CrB-type BV (+0.75% isotropic strain within the (001) plane) was studied in SCAN, where its D(E) averaged from about 0.2 eV below to about 0.2 eV above E_F equals 0.291 states/eV per atom and its avg. Fermi velocity v_F equals 4.003 10⁵ m/s.
Within rVV10, CrPtS₄ (space group P2/m) (+1% isotropic strain within the (100) plane) is found to have a D(E) averaged from about 0.2 eV below to about 0.2 eV above E_F of 0.446 states/eV per atom, a spin polarization near the Fermi level of 38.63 %, a maximum site-projected spin moment of 2.387 μ_B, an energy difference ΔE with respect to the unstrained lattice of 1.708 meV per atom and an average in-plane stress (σ_xx + σ_yy)/2 (tensile > 0) of 1.544 GPa.
Within GGA-PBE, S₂V (space group P3̄m1) is found to have a D(E) averaged from about 0.2 eV below to about 0.2 eV above E_F of 0.688 states/eV per atom and an avg. Fermi velocity v_F of 3.383 10⁵ m/s.
Within GGA-PBE, N₃Ti₂Zr (space group Immm) (ε_[010] = -1%, uniaxial) is found to have a D(E) averaged from about 0.2 eV below to about 0.2 eV above E_F of 0.421 states/eV per atom, an energy difference ΔE with respect to the unstrained lattice of 1.710 meV per atom and a uniaxial tensile stress (negative in compression) of -5.022 GPa.
Within PBE+D3(BJ), a 2D slab of AlAsCuI (+4.8% in-plane biaxial strain) is found to have a D(E) averaged from about 0.2 eV below to about 0.2 eV above E_F of 0.531 states/eV per atom and an average in-plane stress σ_2D (+ tensile, − compressive) of 0.903 N/m.
C₅NbW₄ (space group P6̄m2) was studied in r²SCAN, where its D(E) averaged from about 0.2 eV below to about 0.2 eV above E_F equals 0.242 states/eV per atom.
Within GGA-PBE, As₂PbRu (space group R3m) (at p = 4 GPa) is found to have a D(E) averaged from about 0.2 eV below to about 0.2 eV above E_F of 0.744 states/eV per atom and an avg. Fermi velocity v_F of 4.068 10⁵ m/s.
Within GGA-PBE, B₂Ir₃Pt₃Ti₂ (space group P4mm) is found to have a D(E) averaged from about 0.2 eV below to about 0.2 eV above E_F of 0.497 states/eV per atom.
Within GGA-PBEsol, CN₄Ta₅ (space group R3̄m) is found to have a D(E) averaged from about 0.2 eV below to about 0.2 eV above E_F of 0.373 states/eV per atom.
rock-salt HfN was studied in LDA, where its D(E) averaged from about 0.2 eV below to about 0.2 eV above E_F equals 0.293 states/eV per atom and its avg. Fermi velocity v_F equals 11.23 10⁵ m/s.
PdScSn (space group F4̄3m) was studied in LDA, where its D(E) averaged from about 0.2 eV below to about 0.2 eV above E_F equals 0.946 states/eV per atom, its avg. Fermi velocity v_F equals 3.286 10⁵ m/s, its polycrystalline shear modulus in the Voigt-Reuss-Hill approximation equals 36.10 GPa, its E_VRH equals 97.91 GPa, its c11 equals 167.0 GPa and its c12 equals 86.77 GPa.
Within WC, beta1-Ni₃Si (at p = 5 GPa) (remark: doubtful) is found to have a D(E) averaged from about 0.2 eV below to about 0.2 eV above E_F of 0.442 states/eV per atom.
Within GGA-PBE, TaNbSe5 (space group Amm2) (at 1 GPa) is found to have a D(E) averaged from about 0.2 eV below to about 0.2 eV above E_F of 0.585 states/eV per atom.
Within vdW-DF-cx, Cs₂CuF₆ (space group Fm3̄m) (ε_[111] = -2%, uniaxial) is found to have a D(E) averaged from about 0.2 eV below to about 0.2 eV above E_F of 0.946 states/eV per atom and a maximum site-projected spin moment of 0.000 μ_B.
IrCo2Al6 (space group P4/mmm) (at 4 GPa) was studied in LDA, where its D(E) averaged from about 0.2 eV below to about 0.2 eV above E_F equals 0.385 states/eV per atom.
Co₃Ge₂SiTi₃ (space group P6̄) (+2% biaxial strain in (0001), no Poisson relaxation) was studied in GGA-PBE, where its D(E) averaged from about 0.2 eV below to about 0.2 eV above E_F equals 0.859 states/eV per atom, its energy difference ΔE with respect to the unstrained lattice equals 12.45 meV per atom and its average in-plane stress (σ_xx + σ_yy)/2 (tensile > 0) equals 6.920 GPa.
Within LDA, CPbSiSn (space group R3m) (lattice fixed to that of GeSiCSn) is found to have a D(E) averaged from about 0.2 eV below to about 0.2 eV above E_F of 0.325 states/eV per atom.
ordered NiGe₀.₂₅Si₀.₇₅ (space group R3) (+1% biaxial strain in (0001), no Poisson relaxation) was studied in GGA-PBE, where its D(E) averaged from about 0.2 eV below to about 0.2 eV above E_F equals 0.370 states/eV per atom, its energy difference ΔE with respect to the unstrained lattice equals 2.490 meV per atom and its average in-plane stress (σ_xx + σ_yy)/2 (tensile > 0) equals 3.514 GPa.
Within GGA-PBE, a 2D slab of ordered W₀.₅Mo₀.₅Te₂ (+2% in-plane biaxial strain) (remark: doubtful) is found to have a D(E) averaged from about 0.2 eV below to about 0.2 eV above E_F of 0.169 states/eV per atom.
Within revPBE, GeOsV₆ (space group Pm3̄) (ε_[110] = +3%, uniaxial) is found to have a D(E) averaged from about 0.2 eV below to about 0.2 eV above E_F of 0.869 states/eV per atom.
RuTa (space group P4/mmm) was studied in WC, where its D(E) averaged from about 0.2 eV below to about 0.2 eV above E_F equals 0.996 states/eV per atom and its avg. Fermi velocity v_F equals 4.927 10⁵ m/s.
beta-MgPd3 (space group Pm-3m) was studied in GGA-PBE, where its D(E) averaged from about 0.2 eV below to about 0.2 eV above E_F equals 0.949 states/eV per atom and its avg. Fermi velocity v_F equals 3.117 10⁵ m/s.
CCrNbSi (space group R3m) (-2.4% biaxial strain in (0001), no Poisson relaxation) was studied in r²SCAN, where its D(E) averaged from about 0.2 eV below to about 0.2 eV above E_F equals 0.444 states/eV per atom, its avg. Fermi velocity v_F equals 4.337 10⁵ m/s, its spin polarization near the Fermi level equals -0.83 % and its maximum site-projected spin moment equals 1.975 μ_B.
PtAl2 (space group Fm-3m) (on the lattice of PtIn2) was studied in RPBE, where its D(E) averaged from about 0.2 eV below to about 0.2 eV above E_F equals 0.480 states/eV per atom and its avg. Fermi velocity v_F equals 8.958 10⁵ m/s.
Within BLYP, Ge₆NbTa₂ (space group C222) is found to have a D(E) averaged from about 0.2 eV below to about 0.2 eV above E_F of 0.387 states/eV per atom.
N₃NbTa₂ (space group P6̄2m) (sheared by +1.5% between the [11̄00] and [112̄0] axes) was studied in GGA-PBEsol, where its D(E) averaged from about 0.2 eV below to about 0.2 eV above E_F equals 0.127 states/eV per atom, its energy difference ΔE with respect to the unstrained lattice equals 1.251 meV per atom and its shearing stress (τ) equals 2.387 GPa.
Within r2SCAN+rVV10, Cd3PSb (space group P3m1) (at 2 GPa) is found to have a D(E) averaged from about 0.2 eV below to about 0.2 eV above E_F of 0.231 states/eV per atom.
Within SCAN, CoMoRuAu (space group F-43m) (at 2 GPa) (remark: doubtful) is found to have a D(E) averaged from about 0.2 eV below to about 0.2 eV above E_F of 0.897 states/eV per atom, an avg. Fermi velocity v_F of 2.971 10⁵ m/s, a spin polarization near the Fermi level of -10.82 % and a maximum site-projected spin moment of 1.920 μ_B.
Hg₂MgO₅Sn (space group P3m1) was studied in MS2, where its D(E) averaged from about 0.2 eV below to about 0.2 eV above E_F equals 0.416 states/eV per atom.
Within rVV10, AgGaSSe (space group P6̄m2) is found to have a D(E) averaged from about 0.2 eV below to about 0.2 eV above E_F of 0.490 states/eV per atom.
BiFeO₃ (space group R3c) was studied in r²SCAN (remark: not the ground state), where its D(E) averaged from about 0.2 eV below to about 0.2 eV above E_F equals 0.300 states/eV per atom, its spin polarization near the Fermi level equals -28.40 % and its maximum site-projected spin moment equals 3.733 μ_B. Measurements on BiFeO3 (R3c) find an ordered moment of 3.7 μB (perovskite, for Fe, neutron diffraction).
S₃W (space group Imma) (+2% biaxial strain in (010), no Poisson relaxation) was studied in GFN1-xTB (tight binding), where its D(E) averaged from about 0.2 eV below to about 0.2 eV above E_F equals 0.517 states/eV per atom, its energy difference ΔE with respect to the unstrained lattice equals 9.745 meV per atom and its average in-plane stress (σ_xx + σ_yy)/2 (tensile > 0) equals 3.646 GPa.